Simulation summary

C2/c CaAl4O7(110) on C2/m Gd3BiO3(20-1) by r²SCAN+rVV10 → work of separation 1.72 J/m², shortest distance across 2.26 Å, interface dipole -1.46 eV
Li(110) on top of TmAu(110), lattice match 2 by r²SCAN+rVV10 → work of separation 1.55 J/m², shortest distance across 2.65 Å, contact potential -0.401 eV
Cu3PSe4(110) on top of K2PdCl4(111) by r²SCAN+rVV10 → work of separation 0.231 J/m², shortest distance across 2.34 Å, interface dipole 0.0610 eV
HfS2(0001) on top of RbDyO2(0001) by r²SCAN+rVV10 → work of separation 0.530 J/m², shortest distance across 3.45 Å, interface dipole 3.96 eV
I41/amd MoB(001) on Pbam Bi2Al4O9(010) by r²SCAN+rVV10 (remark: this method failed a lab check: work of separation) → work of separation 0.479 J/m²
P63/mmc LiNbO2(0001) on P4/mbm KAlF4(102) by r²SCAN+rVV10 → work of separation 0.662 J/m², shortest distance across 1.83 Å, interface dipole -0.101 eV
Fe2B(001) on top of NiSb(10-10), lattice match 2 by r²SCAN+rVV10 → work of separation 2.50 J/m², shortest distance across 2.07 Å, contact potential 0.519 eV
P63/mmc Pt2Si3(0001) on P-62m Pd2Si(0001) by r²SCAN+rVV10 → work of separation 3.27 J/m², shortest distance across 2.25 Å, contact potential 0.308 eV